{"compound": "the gas-phase dissociation BH3(OMe2) → BH2(OMe2) + H", "method": "CCSD(T)//ωB97X-D3(BJ)", "remark": "not checked against measurements", "bond dissociation energy at 0 K [eV]": 4.35}
{"compound": "gas-phase dissociation nPrCOOH → CH3CH2CH2CO2 + H", "system": "parent molecule: butyric acid", "method": "PBE0-D3(BJ)//ωB97X-D3(BJ)", "remark": "not checked against measurements", "bond dissociation energy at 0 K [eV]": 4.43}
{"compound": "unimolecular decomposition of CHClI(g) to CHI(g) and Cl(g)", "method": "r2SCAN-D4//ωB97X-D3(BJ)", "remark": "not checked against measurements; a ground state's spin is unsure", "bond dissociation energy at 0 K [eV]": 3.99}
{"compound": "unimolecular decomposition of FeI2(CO)(g) to FeI(CO)(g) and I(g)", "method": "ωB97M-V//ωB97X-D3(BJ)", "remark": "not checked against measurements", "bond dissociation energy at 0 K [eV]": 2.24}
{"compound": "gas-phase dissociation GeHMe2Cl → GeHMe2 + Cl", "method": "PBE0-D3(BJ)//ωB97X-D3(BJ)", "remark": "not checked against measurements", "bond dissociation energy at 0 K [eV]": 4.34}
{"compound": "unimolecular decomposition of MoHF(g) to MoH(g) and F(g)", "method": "PBE0-D3(BJ)//ωB97X-D3(BJ)", "remark": "not checked against measurements", "bond dissociation energy at 0 K [eV]": 4.89}
{"compound": "unimolecular decomposition of CrO2F(g) to CrO2(g) and F(g)", "method": "CCSD(T)//ωB97X-D3(BJ)", "remark": "not checked against measurements; some of this molecule's thresholds have a large triples correction; spin-contaminated", "bond dissociation energy at 0 K [eV]": 5.03}
{"compound": "gas-phase dissociation Ta(SiMe3)Cl4 → Ta(SiMe3)Cl3 + Cl", "method": "ωB97M-V//ωB97X-D3(BJ)", "remark": "not checked against measurements", "bond dissociation energy at 0 K [eV]": 3.86}
{"compound": "unimolecular decomposition of SiClBr2I(g) to SiBr2I(g) and Cl(g)", "method": "r2SCAN-D4//ωB97X-D3(BJ)", "remark": "not checked against measurements", "bond dissociation energy at 0 K [eV]": 4.28}
{"compound": "unimolecular decomposition of InHI2(g) to InI2(g) and H(g)", "method": "CCSD(T)//ωB97X-D3(BJ)", "remark": "not checked against measurements", "bond dissociation energy at 0 K [eV]": 2.70}
{"compound": "the gas-phase dissociation SiCl3Br → SiCl2Br + Cl", "method": "B2GP-PLYP-D3(BJ)//ωB97X-D3(BJ)", "remark": "not checked against measurements", "bond dissociation energy at 0 K [eV]": 4.53}
{"compound": "unimolecular decomposition of SiClBr3(g) to SiBr3(g) and Cl(g)", "method": "PBE0-D3(BJ)//ωB97X-D3(BJ)", "remark": "not checked against measurements", "bond dissociation energy at 0 K [eV]": 4.38}
{"compound": "loss of OH from CF3SO3H to give CF3SO2 in the gas phase", "system": "parent molecule: trifluoromethanesulfonic acid", "method": "B2GP-PLYP-D3(BJ)//ωB97X-D3(BJ)", "remark": "not checked against measurements", "bond dissociation energy at 0 K [eV]": 3.64}
{"compound": "gas-phase dissociation GeMe2(tBu) → GeMe2 + tBu", "method": "r2SCAN-D4//ωB97X-D3(BJ)", "remark": "not checked against measurements; a structure keeps a stray imaginary mode", "bond dissociation energy at 0 K [eV]": 1.63}
{"compound": "gas-phase dissociation MoCp2Cl2 → MoCpCl2 + Cp", "method": "ωB97M-V//ωB97X-D3(BJ)", "remark": "not checked against measurements", "bond dissociation energy at 0 K [eV]": 2.54}
{"compound": "loss of OH from PO(OH) to give PO in the gas phase", "method": "r2SCAN-D4//ωB97X-D3(BJ)", "remark": "not checked against measurements", "bond dissociation energy at 0 K [eV]": 4.65}
{"compound": "gas-phase dissociation ScCp3 → ScCp2 + Cp", "method": "B2GP-PLYP-D3(BJ)//ωB97X-D3(BJ)", "remark": "not checked against measurements", "bond dissociation energy at 0 K [eV]": 3.29}
{"compound": "the gas-phase dissociation SiH2(OH) → SiH2 + OH", "method": "r2SCAN-D4//ωB97X-D3(BJ)", "remark": "not checked against measurements", "bond dissociation energy at 0 K [eV]": 4.47}
{"compound": "the gas-phase dissociation Ir(acac)(chd) → Ir(acac) + chd", "system": "acac: acetylacetonato, chd: 1,3-cyclohexadiene", "method": "B2GP-PLYP-D3(BJ)//ωB97X-D3(BJ)", "remark": "not checked against measurements", "bond dissociation energy at 0 K [eV]": 4.61}
{"compound": "unimolecular decomposition of RuH(CO)(g) to Ru(CO)(g) and H(g)", "method": "PBE0-D3(BJ)//ωB97X-D3(BJ)", "remark": "not checked against measurements", "bond dissociation energy at 0 K [eV]": 2.71}
{"compound": "gas-phase dissociation TeCl(OiPr) → Te(OiPr) + Cl", "method": "ωB97M-V//ωB97X-D3(BJ)", "remark": "not checked against measurements", "bond dissociation energy at 0 K [eV]": 2.72}
{"compound": "unimolecular decomposition of PtF3(g) to PtF2(g) and F(g)", "method": "B2GP-PLYP-D3(BJ)//ωB97X-D3(BJ)", "remark": "not checked against measurements", "bond dissociation energy at 0 K [eV]": 2.19}
{"compound": "gas-phase dissociation Al(SiMe3)Cl → Al(SiMe3) + Cl", "method": "B2GP-PLYP-D3(BJ)//ωB97X-D3(BJ)", "remark": "not checked against measurements", "bond dissociation energy at 0 K [eV]": 4.03}
{"compound": "unimolecular decomposition of PH2Br(g) to PHBr(g) and H(g)", "method": "B2GP-PLYP-D3(BJ)//ωB97X-D3(BJ)", "remark": "not checked against measurements", "bond dissociation energy at 0 K [eV]": 3.16}